Relaxed structures from a DFT study of these cases:
- tricarbonyl(trimethylenemethane)ruthenium adsorbed on a full inhibitor layer of isopropanol (bound by iPrOH → C3H7O* + ½ H2; 3.4 per nm²) on bare Cu(111)
- the reaction Ru(tmm)(CO)3 → Ru(tmm)(CO)2* + CO* (Ru(tmm)(CO)3 = tricarbonyl(trimethylenemethane)ruthenium) at a full inhibitor layer of isopropanol (bound by iPrOH → C3H7O* + ½ H2; 3.4 per nm²) on bare Cu(111)
- tricarbonyl(trimethylenemethane)ruthenium adsorbed on a full inhibitor layer of isopropanol (bound by iPrOH → C3H7O* + ½ H2; 3.4 per nm²), less one molecule per cell, on bare Cu(111)
- the reaction Ru(tmm)(CO)3 → Ru(CO)3* + tmm* (Ru(tmm)(CO)3 = tricarbonyl(trimethylenemethane)ruthenium) at a full inhibitor layer of isopropanol (bound by iPrOH → C3H7O* + ½ H2; 3.4 per nm²), less one molecule per cell, on bare Cu(111)
- the reaction Ru(tmm)(CO)3 → Ru(tmm)(CO)2* + CO* (Ru(tmm)(CO)3 = tricarbonyl(trimethylenemethane)ruthenium) at a full inhibitor layer of isopropanol (bound by iPrOH → C3H7O* + ½ H2; 3.4 per nm²), less one molecule per cell, on bare Cu(111)

They can include metastable forms and reference structures, such as a clean host or a free molecule. Learned potentials proposed many of the starting structures, and made any amorphous part.

A slab (C22Cu108H41O8Ru), relaxed in r2SCAN+rVV10 with the first 54 atoms held:
180
Lattice="13.0813 0 0 -6.5407 11.3288 0 0 0 27.5" pbc="T T F"
Cu 2.907 0 6
Cu 7.267 0 6
Cu 11.628 0 6
Cu 0.727 1.259 6
Cu 5.087 1.259 6
Cu 9.448 1.259 6
Cu -1.454 2.518 6
Cu 2.907 2.518 6
Cu 7.267 2.518 6
Cu 0.727 3.776 6
Cu 5.087 3.776 6
Cu 9.448 3.776 6
Cu -1.454 5.035 6
Cu 2.907 5.035 6
Cu 7.267 5.035 6
Cu -3.634 6.294 6
Cu 0.727 6.294 6
Cu 5.087 6.294 6
Cu -1.454 7.553 6
Cu 2.907 7.553 6
Cu 7.267 7.553 6
Cu -3.634 8.811 6
Cu 0.727 8.811 6
Cu 5.087 8.811 6
Cu -5.814 10.07 6
Cu -1.453 10.07 6
Cu 2.907 10.07 6
Cu 1.454 0 8.055
Cu 5.814 0 8.055
Cu 10.174 0 8.055
Cu -0.727 1.259 8.055
Cu 3.634 1.259 8.055
Cu 7.994 1.259 8.055
Cu 1.454 2.518 8.055
Cu 5.814 2.518 8.055
Cu 10.174 2.518 8.055
Cu -0.727 3.776 8.055
Cu 3.634 3.776 8.055
Cu 7.994 3.776 8.055
Cu -2.907 5.035 8.055
Cu 1.454 5.035 8.055
Cu 5.814 5.035 8.055
Cu -0.727 6.294 8.055
Cu 3.634 6.294 8.055
Cu 7.994 6.294 8.055
Cu -2.907 7.553 8.055
Cu 1.454 7.553 8.055
Cu 5.814 7.553 8.055
Cu -5.087 8.811 8.055
Cu -0.727 8.811 8.055
Cu 3.634 8.811 8.055
Cu -2.907 10.07 8.055
Cu 1.454 10.07 8.055
Cu 5.814 10.07 8.055
Cu 8.703 0 10.137
Cu 2.175 1.246 10.07
Cu 6.527 1.231 10.104
Cu 10.899 1.239 10.126
Cu -0.015 2.522 10.139
Cu 4.365 2.482 10.108
Cu 8.722 2.503 10.092
Cu 2.172 3.771 10.104
Cu 6.54 3.785 10.101
Cu 10.889 3.755 10.092
Cu 0.005 5.018 10.098
Cu 4.331 5.018 10.099
Cu 8.712 5.022 10.145
Cu -2.214 6.283 10.1
Cu 2.168 6.264 10.103
Cu 6.539 6.284 10.092
Cu -0.001 7.521 10.097
Cu 8.708 7.534 10.091
Cu 4.363 7.559 10.108
Cu -2.176 8.815 10.096
Cu 2.17 8.793 10.069
Cu 6.533 8.798 10.141
Cu -4.387 10.057 10.107
Cu -0.014 10.062 10.096
Cu 4.359 10.059 10.095
Cu -2.171 11.313 10.105
Cu 6.527 11.312 10.093
Cu 2.89 0 12.1
Cu 0.758 1.255 12.1
Cu 2.909 2.48 12.103
Cu 7.234 2.511 12.067
Cu 5.063 3.757 12.12
Cu 9.423 3.788 12.131
Cu -1.466 5.047 12.069
Cu 5.051 6.267 12.09
Cu -1.459 7.544 12.115
Cu 2.892 7.55 12.101
Cu 7.248 7.565 12.125
Cu -3.622 8.813 12.092
Cu 0.73 8.776 12.091
Cu 2.87 10.023 12.098
Cu 5.075 11.327 12.125
Cu 9.403 1.177 12.178
Cu 5.046 1.295 12.2
Cu -1.39 2.505 12.183
Cu 0.711 3.718 12.187
Cu 2.963 5.015 12.19
Cu 7.193 4.96 12.196
Cu -3.565 6.306 12.202
Cu 0.682 6.342 12.166
Cu 5.024 8.73 12.201
Cu -1.492 9.992 12.169
Cu -5.736 10.074 12.196
Cu 0.757 11.293 12.186
O 10.158 2.502 13.5
O 1.43 5.057 13.502
O 7.962 6.285 13.509
O 5.811 10.057 13.515
O -0.759 11.272 13.526
H 5.921 7.442 14.749
H -0.554 1.066 14.752
H 10.256 4.786 14.843
H 2.059 7.219 14.849
H -4.796 8.566 14.849
H 3.706 11.003 14.809
H 8.156 1.632 14.943
C 10.05 2.644 14.918
H 8.031 3.393 14.853
C 1.396 5.173 14.928
H 5.822 5.694 14.945
C 7.832 6.463 14.922
H -0.468 8.986 14.908
H -2.751 10.194 14.917
C 5.726 10.263 14.928
C -0.809 11.113 14.945
H 0.949 0.171 14.998
H -1.303 3.913 15.048
H 1.013 9.957 14.986
H 3.749 0.628 15.1
H 3.36 6.043 15.106
H -3.382 7.529 15.076
H 3.824 9.263 15.094
H 1.038 3.066 15.234
O 5.254 3.128 15.231
H 2.743 3.525 15.178
H 0.365 5.44 15.203
C -0.104 0.224 15.291
C 8.589 2.568 15.31
C 10.726 3.933 15.343
C 6.361 6.586 15.272
C -0.017 9.883 15.349
C 4.267 10.23 15.347
H 6.205 0.675 15.381
H 10.581 1.799 15.373
H 8.24 5.565 15.404
C 2.324 6.29 15.364
C 8.651 7.665 15.354
H 6.25 9.43 15.413
C -2.257 11.048 15.393
C 1.757 3.832 15.537
H 6.215 6.719 16.347
H -0.162 0.42 16.365
H 8.465 2.611 16.395
C 5.367 3.331 16.351
H 10.663 4.078 16.424
H 2.257 6.457 16.441
H -4.492 7.814 16.435
H 0.001 9.766 16.436
H 4.159 10.397 16.422
H -2.328 10.924 16.477
H 1.779 3.887 16.629
H 6.053 0.775 17.861
H 3.67 1.419 18.009
Ru 5.541 3.559 18.24
C 7.241 4.43 18.211
O 8.267 4.941 18.212
C 4.493 5.149 18.406
O 3.857 6.089 18.549
C 6.263 1.478 18.658
C 3.935 2.103 18.806
H 7.259 1.435 19.081
H 3.11 2.55 19.346
C 5.184 1.928 19.482
C 5.522 2.969 20.404
H 6.502 2.957 20.865
H 4.729 3.432 20.978

A slab (C22Cu108H41O8Ru), relaxed in r2SCAN+rVV10 with the first 54 atoms held:
180
Lattice="13.0813 0 0 -6.5407 11.3288 0 0 0 27.5" pbc="T T F"
Cu 2.907 0 6
Cu 7.267 0 6
Cu 11.628 0 6
Cu 0.727 1.259 6
Cu 5.087 1.259 6
Cu 9.448 1.259 6
Cu -1.454 2.518 6
Cu 2.907 2.518 6
Cu 7.267 2.518 6
Cu 0.727 3.776 6
Cu 5.087 3.776 6
Cu 9.448 3.776 6
Cu -1.454 5.035 6
Cu 2.907 5.035 6
Cu 7.267 5.035 6
Cu -3.634 6.294 6
Cu 0.727 6.294 6
Cu 5.087 6.294 6
Cu -1.454 7.553 6
Cu 2.907 7.553 6
Cu 7.267 7.553 6
Cu -3.634 8.811 6
Cu 0.727 8.811 6
Cu 5.087 8.811 6
Cu -5.814 10.07 6
Cu -1.453 10.07 6
Cu 2.907 10.07 6
Cu 1.454 0 8.055
Cu 5.814 0 8.055
Cu 10.174 0 8.055
Cu -0.727 1.259 8.055
Cu 3.634 1.259 8.055
Cu 7.994 1.259 8.055
Cu 1.454 2.518 8.055
Cu 5.814 2.518 8.055
Cu 10.174 2.518 8.055
Cu -0.727 3.776 8.055
Cu 3.634 3.776 8.055
Cu 7.994 3.776 8.055
Cu -2.907 5.035 8.055
Cu 1.454 5.035 8.055
Cu 5.814 5.035 8.055
Cu -0.727 6.294 8.055
Cu 3.634 6.294 8.055
Cu 7.994 6.294 8.055
Cu -2.907 7.553 8.055
Cu 1.454 7.553 8.055
Cu 5.814 7.553 8.055
Cu -5.087 8.811 8.055
Cu -0.727 8.811 8.055
Cu 3.634 8.811 8.055
Cu -2.907 10.07 8.055
Cu 1.454 10.07 8.055
Cu 5.814 10.07 8.055
Cu 8.703 0.003 10.139
Cu 2.178 1.248 10.07
Cu 6.528 1.234 10.101
Cu 10.898 1.239 10.125
Cu -0.014 2.523 10.134
Cu 4.366 2.485 10.107
Cu 8.721 2.504 10.092
Cu 2.174 3.771 10.098
Cu 6.541 3.787 10.103
Cu 10.89 3.757 10.088
Cu 0.006 5.022 10.095
Cu 4.333 5.019 10.099
Cu 8.711 5.023 10.142
Cu -2.214 6.286 10.099
Cu 2.169 6.265 10.103
Cu 6.539 6.284 10.091
Cu 0.001 7.523 10.099
Cu 8.708 7.536 10.089
Cu 4.363 7.559 10.108
Cu -2.176 8.817 10.096
Cu 2.17 8.796 10.07
Cu 6.533 8.799 10.139
Cu -4.388 10.059 10.107
Cu -0.013 10.063 10.096
Cu 4.359 10.06 10.094
Cu -2.17 11.315 10.103
Cu 6.527 11.313 10.091
Cu 2.889 0.001 12.098
Cu 11.615 0.001 12.125
Cu 0.759 1.256 12.096
Cu 2.911 2.484 12.102
Cu 7.233 2.514 12.073
Cu 5.064 3.758 12.129
Cu 9.424 3.789 12.124
Cu -1.462 5.05 12.064
Cu 5.051 6.268 12.091
Cu -1.458 7.546 12.115
Cu 2.891 7.552 12.102
Cu 7.247 7.565 12.124
Cu -3.624 8.814 12.09
Cu 0.729 8.78 12.096
Cu 2.869 10.025 12.099
Cu 9.402 1.182 12.184
Cu 5.044 1.306 12.195
Cu -1.387 2.506 12.173
Cu 0.712 3.72 12.171
Cu 2.965 5.015 12.185
Cu 7.193 4.959 12.197
Cu -3.564 6.307 12.196
Cu 0.683 6.348 12.173
Cu 5.022 8.728 12.197
Cu -1.495 9.989 12.172
Cu -5.738 10.073 12.196
Cu 0.758 11.298 12.187
O 10.177 2.516 13.496
O 1.433 5.047 13.494
O 7.97 6.284 13.501
O 5.801 10.05 13.507
O -0.773 11.286 13.502
H -0.498 1.021 14.79
H 8.085 3.396 14.844
H 10.273 4.85 14.776
H 5.883 7.319 14.764
H -4.862 8.57 14.841
H 3.729 11.069 14.826
C 10.119 2.705 14.909
H -1.26 4.014 14.918
C 1.421 5.088 14.923
C 7.849 6.45 14.918
C 5.711 10.23 14.924
C -0.842 11.228 14.93
H 0.976 0.076 15.024
H 3.675 0.644 14.976
H 5.89 5.566 14.982
H 2.289 7.057 14.984
H -0.395 9.126 15.046
H 3.764 9.315 15.038
H -2.732 10.203 14.964
H 8.251 1.651 15.098
H 0.841 3.016 15.077
H 2.582 3.286 15.104
H 3.466 5.741 15.078
H -3.409 7.588 15.062
H 1.034 10.172 15.075
H 0.429 5.454 15.226
C -0.075 0.157 15.315
H 6.115 0.844 15.304
C -2.295 4.018 15.269
C 6.38 6.494 15.287
C 8.62 7.684 15.345
C 4.25 10.249 15.333
H 10.679 1.884 15.375
C 8.674 2.626 15.357
H 8.305 5.57 15.389
C 2.474 6.065 15.407
H 6.197 9.366 15.395
C 0.004 10.072 15.428
C -2.292 11.123 15.362
C 1.622 3.681 15.452
H 6.086 3.163 15.998
H 4.388 3.804 16.266
H -2.303 4.188 16.348
H -0.13 0.335 16.392
H 8.594 2.779 16.435
H 6.243 6.626 16.363
H 8.559 7.831 16.426
H 4.143 10.374 16.413
H 1.6 3.664 16.544
H 2.468 6.145 16.497
H 0.007 10.036 16.52
H -2.376 11.111 16.451
C 5.24 3.269 16.664
H 7.078 1.586 17.638
C 5.023 2.283 17.677
O 8.541 5.066 18.104
H 3.095 3.098 18.244
C 6.209 1.741 18.265
C 7.513 4.627 18.353
C 3.977 2.584 18.604
Ru 5.79 3.897 18.745
C 4.857 5.565 18.732
O 4.274 6.55 18.698
H 6.111 1.077 19.115
H 3.837 1.937 19.461
C 6.025 3.772 20.641
O 6.152 3.662 21.773

A slab (C15Cu108H35O5), relaxed in r2SCAN+rVV10 with the first 54 atoms held:
163
Lattice="13.0813 0 0 -6.5407 11.3288 0 0 0 25" pbc="T T F"
Cu 2.907 0 6
Cu 7.267 0 6
Cu 11.628 0 6
Cu 0.727 1.259 6
Cu 5.087 1.259 6
Cu 9.448 1.259 6
Cu -1.454 2.518 6
Cu 2.907 2.518 6
Cu 7.267 2.518 6
Cu 0.727 3.776 6
Cu 5.087 3.776 6
Cu 9.448 3.776 6
Cu -1.454 5.035 6
Cu 2.907 5.035 6
Cu 7.267 5.035 6
Cu -3.634 6.294 6
Cu 0.727 6.294 6
Cu 5.087 6.294 6
Cu -1.454 7.553 6
Cu 2.907 7.553 6
Cu 7.267 7.553 6
Cu -3.634 8.811 6
Cu 0.727 8.811 6
Cu 5.087 8.811 6
Cu -5.814 10.07 6
Cu -1.453 10.07 6
Cu 2.907 10.07 6
Cu 1.454 0 8.056
Cu 5.814 0 8.056
Cu 10.174 0 8.056
Cu -0.727 1.259 8.056
Cu 3.634 1.259 8.056
Cu 7.994 1.259 8.056
Cu 1.454 2.518 8.056
Cu 5.814 2.518 8.056
Cu 10.174 2.518 8.056
Cu -0.727 3.776 8.056
Cu 3.634 3.776 8.056
Cu 7.994 3.776 8.056
Cu -2.907 5.035 8.056
Cu 1.454 5.035 8.056
Cu 5.814 5.035 8.056
Cu -0.727 6.294 8.056
Cu 3.634 6.294 8.056
Cu 7.994 6.294 8.056
Cu -2.907 7.553 8.056
Cu 1.454 7.553 8.056
Cu 5.814 7.553 8.056
Cu -5.087 8.811 8.056
Cu -0.727 8.811 8.056
Cu 3.634 8.811 8.056
Cu -2.907 10.07 8.056
Cu 1.454 10.07 8.056
Cu 5.814 10.07 8.056
Cu 2.165 1.241 10.068
Cu 6.541 1.247 10.107
Cu 10.91 1.248 10.117
Cu -0.011 2.523 10.13
Cu 4.36 2.487 10.085
Cu 8.704 2.527 10.13
Cu 2.169 3.767 10.093
Cu 6.553 3.767 10.127
Cu 10.89 3.769 10.095
Cu 0.001 5.023 10.126
Cu 4.338 5.018 10.085
Cu 8.724 5.03 10.141
Cu -2.194 6.282 10.12
Cu 2.165 6.271 10.098
Cu 6.547 6.279 10.085
Cu 0.01 7.523 10.107
Cu 8.714 7.538 10.095
Cu 4.364 7.559 10.106
Cu -2.185 8.804 10.068
Cu 2.172 8.795 10.073
Cu 6.53 8.8 10.139
Cu -4.395 10.057 10.11
Cu -0.006 10.07 10.102
Cu 4.357 10.062 10.095
Cu -2.182 11.319 10.087
Cu 2.155 11.318 10.097
Cu 6.526 11.304 10.098
Cu 0.749 1.24 12.098
Cu 5.024 1.224 12.135
Cu 9.433 1.214 12.087
Cu 2.912 2.46 12.087
Cu 5.052 3.762 12.086
Cu 2.957 5.021 12.14
Cu -1.443 5.092 12.123
Cu 5.056 6.269 12.08
Cu -1.441 7.586 12.119
Cu 2.89 7.56 12.097
Cu 7.242 7.572 12.119
Cu -3.604 8.836 12.104
Cu 0.722 8.8 12.123
Cu -1.47 10.036 12.107
Cu 2.863 10.043 12.095
Cu -3.64 11.314 12.12
Cu 11.588 0.021 12.151
Cu 7.257 2.512 12.214
Cu 11.637 2.47 12.175
Cu 0.744 3.689 12.179
Cu 9.412 3.73 12.187
Cu 7.205 4.962 12.186
Cu -3.576 6.343 12.177
Cu 0.708 6.352 12.206
Cu 5.018 8.737 12.19
Cu -5.748 10.073 12.207
Cu 0.735 11.258 12.204
O 6.433 1.193 13.548
O -2.08 3.848 13.525
O 1.491 4.999 13.526
O 7.966 6.288 13.491
O 5.774 10.045 13.516
H 3.705 4.012 14.737
H -0.978 5.895 14.81
H 3.306 6.538 14.776
H 5.8 7.183 14.776
H 7.997 8.568 14.843
H -1.212 10.437 14.783
H 3.657 11.068 14.786
H 12.479 1.011 14.853
C 6.047 1.138 14.928
H 2.329 2.912 14.924
C -1.718 3.866 14.909
C 1.802 5.006 14.927
H 5.905 5.423 14.916
C 7.814 6.428 14.905
C 5.63 10.214 14.931
H 5.032 1.557 14.998
H -0.712 3.423 14.984
H 1.667 7.158 15.044
H 3.67 9.311 14.979
H 0.881 0.076 15.079
H -3.551 7.733 15.074
H 10.327 2.016 15.266
H 7.026 3.008 15.326
C 2.75 3.867 15.253
H -2.666 5.746 15.304
C 2.366 6.361 15.312
C 6.34 6.364 15.264
C 8.472 7.721 15.348
C 4.157 10.238 15.295
H 0.481 10.583 15.284
C 12.908 0.14 15.359
C -1.676 5.299 15.404
H 8.326 5.574 15.37
H 6.096 9.345 15.413
C -0.515 11.024 15.39
H 0.862 4.848 15.467
H 9.386 3.467 15.628
H 8.003 1.574 15.688
C 6.997 1.995 15.736
C 10.38 3.022 15.688
H 2.939 3.816 16.329
H 6.193 6.442 16.345
H 12.836 0.291 16.439
H 2.563 6.41 16.386
H 8.386 7.86 16.429
H 4.024 10.355 16.373
H -0.825 10.954 16.436
H -1.378 5.344 16.454
H 10.669 2.946 16.739
H 6.688 2.046 16.783

A slab (C22Cu108H41O8Ru), relaxed in r2SCAN+rVV10 with the first 54 atoms held:
180
Lattice="13.0813 0 0 -6.5407 11.3288 0 0 0 27.5" pbc="T T F"
Cu 2.907 0 6
Cu 7.267 0 6
Cu 11.628 0 6
Cu 0.727 1.259 6
Cu 5.087 1.259 6
Cu 9.448 1.259 6
Cu -1.454 2.518 6
Cu 2.907 2.518 6
Cu 7.267 2.518 6
Cu 0.727 3.776 6
Cu 5.087 3.776 6
Cu 9.448 3.776 6
Cu -1.454 5.035 6
Cu 2.907 5.035 6
Cu 7.267 5.035 6
Cu -3.634 6.294 6
Cu 0.727 6.294 6
Cu 5.087 6.294 6
Cu -1.454 7.553 6
Cu 2.907 7.553 6
Cu 7.267 7.553 6
Cu -3.634 8.811 6
Cu 0.727 8.811 6
Cu 5.087 8.811 6
Cu -5.814 10.07 6
Cu -1.453 10.07 6
Cu 2.907 10.07 6
Cu 1.454 0 8.055
Cu 5.814 0 8.055
Cu 10.174 0 8.055
Cu -0.727 1.259 8.055
Cu 3.634 1.259 8.055
Cu 7.994 1.259 8.055
Cu 1.454 2.518 8.055
Cu 5.814 2.518 8.055
Cu 10.174 2.518 8.055
Cu -0.727 3.776 8.055
Cu 3.634 3.776 8.055
Cu 7.994 3.776 8.055
Cu -2.907 5.035 8.055
Cu 1.454 5.035 8.055
Cu 5.814 5.035 8.055
Cu -0.727 6.294 8.055
Cu 3.634 6.294 8.055
Cu 7.994 6.294 8.055
Cu -2.907 7.553 8.055
Cu 1.454 7.553 8.055
Cu 5.814 7.553 8.055
Cu -5.087 8.811 8.055
Cu -0.727 8.811 8.055
Cu 3.634 8.811 8.055
Cu -2.907 10.07 8.055
Cu 1.454 10.07 8.055
Cu 5.814 10.07 8.055
Cu 2.172 1.249 10.05
Cu 6.545 1.236 10.131
Cu 10.894 1.228 10.124
Cu -0.008 2.53 10.116
Cu 4.373 2.486 10.081
Cu 8.698 2.497 10.143
Cu 10.879 3.749 10.067
Cu 2.18 3.778 10.087
Cu 6.562 3.761 10.127
Cu 0.01 5.029 10.082
Cu 4.338 5.018 10.092
Cu 8.729 5.015 10.133
Cu -2.199 6.318 10.132
Cu 2.18 6.29 10.11
Cu 6.551 6.277 10.079
Cu -0.007 7.53 10.133
Cu 8.706 7.531 10.089
Cu 4.37 7.564 10.091
Cu -2.171 8.797 10.093
Cu 2.15 8.798 10.064
Cu 6.516 8.787 10.145
Cu -4.388 10.055 10.086
Cu -0.014 10.054 10.106
Cu 4.356 10.058 10.127
Cu -2.158 11.318 10.114
Cu 2.164 11.311 10.143
Cu 6.517 11.316 10.089
Cu -1.462 5.022 12.016
Cu -3.643 8.804 12.049
Cu 2.882 0.017 12.052
Cu 0.763 1.262 12.072
Cu -1.366 2.509 12.114
Cu 2.912 2.488 12.057
Cu 5.055 3.783 12.075
Cu 0.73 6.318 12.142
Cu 5.073 6.266 12.063
Cu 2.916 7.543 12.1
Cu 7.25 7.569 12.139
Cu 2.87 10.048 12.147
Cu -5.774 10.072 12.137
Cu 11.643 0.009 12.194
Cu 5.051 1.235 12.195
Cu 9.401 1.16 12.181
Cu 7.245 2.492 12.232
Cu 0.729 3.74 12.159
Cu 9.429 3.796 12.155
Cu 2.961 5.018 12.191
Cu 7.223 4.982 12.161
Cu -3.598 6.292 12.183
Cu 0.699 8.799 12.182
Cu -1.518 10.07 12.169
Cu 0.692 11.235 12.19
Cu -1.452 7.544 12.266
Cu 5.059 8.748 12.295
O 10.264 2.491 13.442
O 1.463 4.989 13.567
O 7.906 6.288 13.551
C 3.328 8.782 13.558
O 5.957 10.146 13.639
O 6.149 1.811 13.759
H -0.782 6.081 14.076
H 1.273 0.539 14.261
H 5.094 3.496 14.296
H 5.43 5.936 14.419
Ru -0.712 9.115 14.435
C -2.402 9.931 14.354
H 3.637 1.502 14.601
C -1.315 6.879 14.592
H -2.372 6.694 14.717
H 1.333 7.212 14.744
H 5.871 7.632 14.686
O 3.345 8.743 14.729
O -3.429 10.314 14.748
C 5.501 2.577 14.774
H 1.855 2.652 14.774
C 10.466 2.405 14.861
H 0.158 3.122 14.863
C 7.497 6.241 14.928
H 9.714 0.404 14.973
H 11.49 2.054 15.017
C 1.512 4.758 14.986
C 6.036 6.61 15.037
H 7.349 9.501 14.991
C 6.559 10.254 14.95
C 0.627 0.293 15.112
H 8.491 1.655 15.108
H -1.953 4.436 15.096
H 3.641 4.533 15.071
H -0.167 1.034 15.171
H 9.378 4.226 15.193
C 0.202 10.538 15.223
C 1.152 3.325 15.265
H 7.609 5.207 15.254
H 3.096 6.196 15.307
H -4.428 8.03 15.266
C 9.502 1.387 15.4
C 4.354 1.793 15.374
H 7.378 3.401 15.417
C 0.768 7.801 15.447
C 10.337 3.783 15.469
C 2.868 5.153 15.528
H 0.75 5.387 15.451
C -0.601 7.478 15.694
H 4.731 0.886 15.849
C 8.392 7.111 15.794
C 6.466 3.009 15.861
H 1.235 0.357 16.016
H 4.741 10.703 16.03
O 0.714 11.199 16.014
H 3.833 2.384 16.131
H 5.681 6.532 16.068
H -3.771 6.586 16.057
H 5.187 9.001 16.105
C 5.582 10.011 16.088
H 1.339 8.309 16.213
H 1.147 3.111 16.337
H 9.545 1.311 16.489
H 6.733 2.17 16.503
H 6.009 3.789 16.476
C -1.307 8.438 16.468
H 10.407 3.743 16.559
H 2.906 5.014 16.612
H -2.379 8.35 16.588
H 7.888 7.381 16.725
H 6.106 10.189 17.031
H -0.778 8.973 17.247

A slab (C22Cu108H41O8Ru), relaxed in r2SCAN+rVV10 with the first 54 atoms held:
180
Lattice="13.0813 0 0 -6.5407 11.3288 0 0 0 27.5" pbc="T T F"
Cu 2.907 0 6
Cu 7.267 0 6
Cu 11.628 0 6
Cu 0.727 1.259 6
Cu 5.087 1.259 6
Cu 9.448 1.259 6
Cu -1.454 2.518 6
Cu 2.907 2.518 6
Cu 7.267 2.518 6
Cu 0.727 3.776 6
Cu 5.087 3.776 6
Cu 9.448 3.776 6
Cu -1.454 5.035 6
Cu 2.907 5.035 6
Cu 7.267 5.035 6
Cu -3.634 6.294 6
Cu 0.727 6.294 6
Cu 5.087 6.294 6
Cu -1.454 7.553 6
Cu 2.907 7.553 6
Cu 7.267 7.553 6
Cu -3.634 8.811 6
Cu 0.727 8.811 6
Cu 5.087 8.811 6
Cu -5.814 10.07 6
Cu -1.453 10.07 6
Cu 2.907 10.07 6
Cu 1.454 0 8.055
Cu 5.814 0 8.055
Cu 10.174 0 8.055
Cu -0.727 1.259 8.055
Cu 3.634 1.259 8.055
Cu 7.994 1.259 8.055
Cu 1.454 2.518 8.055
Cu 5.814 2.518 8.055
Cu 10.174 2.518 8.055
Cu -0.727 3.776 8.055
Cu 3.634 3.776 8.055
Cu 7.994 3.776 8.055
Cu -2.907 5.035 8.055
Cu 1.454 5.035 8.055
Cu 5.814 5.035 8.055
Cu -0.727 6.294 8.055
Cu 3.634 6.294 8.055
Cu 7.994 6.294 8.055
Cu -2.907 7.553 8.055
Cu 1.454 7.553 8.055
Cu 5.814 7.553 8.055
Cu -5.087 8.811 8.055
Cu -0.727 8.811 8.055
Cu 3.634 8.811 8.055
Cu -2.907 10.07 8.055
Cu 1.454 10.07 8.055
Cu 5.814 10.07 8.055
Cu 2.16 1.249 10.049
Cu 10.884 1.231 10.136
Cu -0.023 2.534 10.129
Cu 4.372 2.494 10.093
Cu 2.175 3.776 10.093
Cu 6.546 3.758 10.123
Cu 10.882 3.761 10.083
Cu 0.007 5.024 10.095
Cu 4.346 4.993 10.137
Cu 8.727 5.014 10.123
Cu -2.194 6.311 10.126
Cu 2.174 6.274 10.098
Cu 6.542 6.277 10.08
Cu 0.006 7.517 10.099
Cu 8.708 7.529 10.087
Cu 4.376 7.556 10.096
Cu -2.177 8.799 10.072
Cu 2.182 8.812 10.072
Cu 6.53 8.788 10.121
Cu -4.387 10.056 10.078
Cu -0.01 10.056 10.1
Cu 4.365 10.061 10.105
Cu -2.17 11.325 10.108
Cu 2.142 11.327 10.122
Cu 6.504 11.317 10.096
Cu 6.535 1.23 10.158
Cu 8.708 2.496 10.163
Cu 2.871 2.482 12.046
Cu -3.644 8.809 12.05
Cu 2.857 0.007 12.06
Cu 0.728 1.264 12.082
Cu 7.237 4.989 12.121
Cu -1.442 5.062 12.055
Cu 5.063 6.263 12.09
Cu 2.932 7.543 12.068
Cu 7.243 7.565 12.126
Cu 0.763 8.76 12.081
Cu 2.88 10.021 12.117
Cu -5.76 10.072 12.111
Cu -1.546 10.056 12.132
Cu 11.633 0.016 12.246
Cu 4.999 1.205 12.196
Cu -1.418 2.521 12.151
Cu 7.262 2.474 12.203
Cu 0.717 3.743 12.176
Cu 5.062 3.773 12.172
Cu 9.432 3.816 12.16
Cu 2.944 5.023 12.198
Cu -3.533 6.325 12.181
Cu 0.72 6.311 12.158
Cu -1.415 7.598 12.202
Cu 5.061 8.719 12.22
Cu 9.399 1.195 12.251
Cu 0.638 11.222 12.267
O 8.003 6.284 13.47
O 5.611 2.455 13.626
O 10.244 2.705 13.586
O 1.473 5.017 13.608
O 5.974 9.97 13.566
C 3.453 11.114 13.571
H -1.077 4.524 14.295
Ru -0.295 9.455 14.335
H 2.004 7.654 14.365
H 1.278 0.289 14.543
H -0.256 6.578 14.463
C -2.139 9.783 14.513
C 0.454 11.185 14.506
H 3.564 1.062 14.629
H 5.735 5.555 14.626
H 2.193 2.71 14.716
H 4.243 3.469 14.742
O 3.528 11.203 14.732
H 0.453 2.91 14.827
H -2.679 5.072 14.819
H 6.05 7.276 14.844
C 4.975 2.676 14.911
C 10.678 2.95 14.932
H 3.625 5.318 14.873
C 7.805 6.073 14.874
H 7.338 9.226 14.868
O -3.219 9.852 14.932
C 6.509 9.938 14.904
O 7.458 0.777 15.036
C -1.876 4.362 15.03
C 1.552 4.744 15.02
C 1.62 8.431 15.016
H 11.493 2.243 15.134
H 8.089 5.032 15.063
C -0.56 7.371 15.132
C 1.404 3.255 15.236
C 6.34 6.28 15.177
H -3.392 7.03 15.227
H -0.288 0.703 15.278
C -6.019 11.299 15.267
C 4.24 1.447 15.396
H 2.349 9.133 15.4
H 6.673 3.837 15.548
H 0.7 5.238 15.497
H 4.788 8.753 15.503
H 8.655 3.196 15.591
C 2.829 5.326 15.62
H 4.936 0.66 15.677
C 8.71 6.966 15.698
H -1.497 7.219 15.652
H 8.32 7.979 15.783
C 0.445 8.161 15.778
C 9.568 2.719 15.939
H 2.692 6.358 15.938
C 5.49 9.466 15.939
C 5.953 3.146 15.972
H -1.472 4.572 16.024
H 9.357 1.665 16.076
H 6.119 6.182 16.242
H 3.644 1.697 16.278
H 1.44 2.999 16.299
H 4.919 10.294 16.35
H -5.554 11.276 16.257
H 6.495 2.315 16.417
H 3.157 4.745 16.484
C -0.067 9.258 16.532
H 8.829 6.556 16.705
H 5.408 3.669 16.762
H 6.013 8.968 16.76
H 9.843 3.155 16.903
H -1.016 9.146 17.044
H 0.625 9.976 16.955
